Calculated properties

corundum alumina in R-3c, P_{i} migration, charge state +5
functional: DFT-HSE06
remark: r2SCAN's barrier changed by +0.91 eV from the smaller supercell to the larger, so it may not be converged in the cell's size
3D migration barrier: 3.70 eV

tetragonal tin monoxide, Fe_{i} migration, charge state +1, unpaired electrons: 3
functional: RPA+ on HSE06's orbitals
remark: this method missed its lab check
hopping barrier within the (0 0 1) plane: 0.45 eV

SnO2, Al migration by the interstitial mechanism, rutile, charge +3
functional: RPA+ on r2SCAN's orbitals
remark: this method missed its lab check
ΔEm ([0 0 1] direction): 0.25 eV

zincblende zinc selenide in F-43m, V_{Zn}-mediated Be_{Zn} diffusion, charge state -2
functional: DFT-HSE06
3D migration barrier: 1.69 eV
energy of the highest saddle point for an impurity jump: 1.69 eV

zincblende boron nitride in F-43m, Ar_{i} migration, charge state 0
functional: DFT-r2SCAN
3D migration barrier: 1.23 eV

GaAs, Y migration by the vacancy mechanism, zinc-blende, on Ga's site, paired with a vacancy of Ga, charge -3
functional: DFT-r2SCAN
remark: this method missed its lab check
3D migration barrier: 2.34 eV

diamond-cubic silicon, Pt_{i} migration, charge state 0
functional: DFT-r2SCAN
3D migration barrier: 0.27 eV

Sr2MgS3 in Pnma, Mg_{i} migration, ion charge: 2, path: the easiest
functional: HSE06 on a learned potential's paths
activation energy for migration: 0.61 eV

rutile titanium dioxide, Au_{i} migration, charge state +3
functional: DFT-r2SCAN
remark: The test that the top is a first-order saddle didn't settle; this method missed its lab check
ΔEm ([0 0 1] direction): 0.87 eV

rocksalt magnesium oxide, Ag_{i} migration, charge state +1
functional: RPA+ on HSE06's orbitals
remark: this method missed its lab check
3D migration barrier: 0.12 eV

zincblende boron arsenide in F-43m, Mn_{i} migration, charge state 0, unpaired electrons: 3
functional: DFT-r2SCAN
3D migration barrier: 1.84 eV

tetragonal strontium titanate in I4/mcm, Pt_{i} migration, charge state +2
functional: DFT-r2SCAN
3D migration barrier: 3.53 eV